DFT results

| formula | space group | case | functional | remark | result |
|---|---|---|---|---|---|
| Li9BiSb2 | Immm | (001) surface, 20.8 Å film | DFT-PBEsol | - | CBM depth below vacuum 3.1 eV |
| VCr$_{5}$ | Cmmm | - | r2SCAN+rVV10 | - | calculated band gap 0.0 eV |
| BaLaAu$_{4}$ | - | (11$\bar{2}$0)-oriented film, ~7 Å thick, indexed on the ordered crystal's axes, outermost Au replaced by Cu | DFT-r2SCAN | - | WF 3.1 eV |
| Mo$_{2}$CSi | P$\bar{6}$m2 | neutral H in an interstitial position (H$_{\mathrm{i}}$), supercell size: 36 atoms | DFT-r2SCAN | - | maximum displacement of a host atom from its unrelaxed position 0.077 Å |
| YPo | Fm-3m | (001) surface, 6.2 Å film | r2SCAN+rVV10 | - | WF 3.4 eV |
| Pt$_{3}$Ni | Pmmm | (110) face, 8.8 Å thick | r2SCAN+rVV10 | doubtful: it includes the strain energy of another functional's geometry | surface energy 2.0 J/m^2 |
| LaZn$_{5}$Ga$_{2}$ | Immm | Sn substitutional on Ga (Sn$_{\mathrm{Ga}}$), 1/8 substitution | DFT-r2SCAN | - | lattice parameter a 4.122 Å; b lattice parameter 7.135 Å; lattice parameter c 9.874 Å; doped-site bond distance d$_{avg}$, averaged over the 7 nearest neighbours 2.742 Å; lattice volume change on a per-atom basis 1.838 % |
| Mg$_{3}$Au$_{2}$In | Pmc2$_{1}$ | Sn substitutional on In (Sn$_{\mathrm{In}}$), 1/4 substitution | DFT-r2SCAN | - | substitutional energy 0.3 eV |